Simulation summary

TaVMoRu [F-43m, No. 216] | vdW-DF2 | computed electronic band gap 0.0 eV